{"compound": "Ba4SnPbO8", "space_group": "Cmmm", "method": "DFT (PBE)", "remark": "doubtful: the cell and its end members may not have kept one structure", "Ba2PbO4–Ba2SnO4 mixing energy (I4/mmm endmembers as reference) [meV per atom]": 0.920}